Calculated properties

cubic platinum dialuminide in Fm-3m, No. 225, point defect Pt_Al by LAK + defect scattering theory (remark: not checked against measurements; spin-orbit coupling would change it) → residual resistivity per atomic percent in the dilute limit 7.94 μΩ cm per at.%